First-principles data

Crystal; Symmetry; Case; Functional; Remark; ΔEf [eV]
Fe4 In1 Ta1; F4̄3m; neutral point defect In_Fe, 24-site supercell, all Δμ = 0 relative to the elemental phases; MS-B86bl; -; 1.9
Sc7GaN8; C2/m; neutral N vacancy (site 3 of 4), 32-atom cell, from the pure elements; PBEsol; -; 3.6
Mg1 Pt2; I4₁/amd; neutral point defect Pt_Mg, 24-atom host supercell, Mg-rich regime; MACE-MPA-0 (machine-learned potential); -; 2.5
ordered Hf₀.₇₅Zr₀.₂₅O₂; P4̄2m; neutral point defect Zr_Hf (site 1 of 2), 24-site supercell, all Δμ = 0 relative to the elemental phases; HSE06; -; 0.1
Ir1 La4 S1 Se2; P2/m; neutral point defect v_Ir, 32-site supercell, all Δμ = 0 relative to the elemental phases; BLYP; doubtful: it includes the strain energy of another functional's geometry; 2.3
Co5 Ru1 Ta1 Ti1; Pmm2; neutral point defect v_Co (site 5 of 5), 32-site supercell, all Δμ = 0 relative to the elemental phases; r²SCAN+rVV10; doubtful: it includes the strain energy of another functional's geometry; 0.1
Cl1 K1 O1 Rb2; Cmcm; neutral point defect Liᵢ, 30-site supercell, all Δμ = 0 relative to the elemental phases; SevenNet-0 (machine-learned potential); -; -0.7
In2 Pd9 Y1; P4/mmm; neutral point defect Pd_In, 24-site supercell, all Δμ = 0 relative to the elemental phases; AM05; doubtful: it includes the strain energy of another functional's geometry; 2.1
Fe1 Ir2 Ni1 Ta2 Zn2; P4̄m2; neutral point defect Zn_Ta, 32-site supercell, all Δμ = 0 relative to the elemental phases; PBEsol; -; 1.2
F6 H1 Hg1 Li2; C2/m; neutral point defect Liᵢ, 30-site supercell, all Δμ = 0 relative to the elemental phases; LDA; doubtful: it includes the strain energy of another functional's geometry; -5.1
TaNb2N3; P-3m1; neutral N vacancy (site 2 of 4), 48-atom cell, from the pure elements; r2SCAN; -; 3.2
SrMg6La5; C2/m; neutral Mg-on-La antisite (site 3 of 3), 24-atom cell, from the pure elements; PBEsol; -; 0.5
TiTa2Nb5; I4/mmm; neutral Ti-on-Nb antisite (next to 8 Nb), 32-atom cell, from the pure elements; PBEsol; -; 0.2
Bi2 Pd2 Sr1; P1̄; neutral point defect v_Pd (9-fold site), 30-site supercell, all Δμ = 0 relative to the elemental phases; r2SCAN; -; 0.8
C7 Ge1 Si7 Sn1; Pmm2; neutral point defect Fᵢ, 32-site supercell, all Δμ = 0 relative to the elemental phases; PBEsol; doubtful; -0.9
In2Ga5As6Sb; Cm; neutral As vacancy (site 4 of 6), 42-atom cell, from the pure elements; MACE-MPA-0+D3(BJ) (machine-learned potential); -; 2.3